First-principles data

| Formula | Space group | Theory | Remark | Electron effective mass [m_e] |
|---|---|---|---|---|
| yttrium tantalate (YTaO4) | I-4m2, tetragonal | PBEsol | doubtful | 0.48 |
| Ba4 Sr1 Te5 | I4/mmm, tetragonal | rev-vdW-DF2 | doubtful | 0.30 |
| Sn3AsO4F3 | R3 | PBEsol | - | 0.99 |
| Zn2Ga3InO8 | R-3m | PBEsol | - | 0.22 |
| At2 Zn1 | I-42d, tetragonal | mTASK | - | 0.41 |
| K2 Na1 O4 Sb1 | I-4, tetragonal | PBEsol | - | 0.48 |
| Ca3 O8 Ta2 | R-3m, rhombohedral | r2SCAN | - | 0.46 |
| Sn3Ge2Si3 | Cm | HSEsol | - | 0.15 |